First-principles data

diamond-cubic Ge in Fd-3m, As on Ge's site next to Sb on Ge's site, at the measured lattice, charge 0, atom: Ge with 1 As at 2.43 Å and 3 Ge at 2.45 to 2.46 Å, 2.4 Å from the defect by HSE06 ΔSCF on r2SCAN geometries (remark: such values missed their lab check; one k-point can split like atoms by about 0.3 eV) -> core-level Ge 2p binding-energy shift (relative to the perfect crystal) 0.04 eV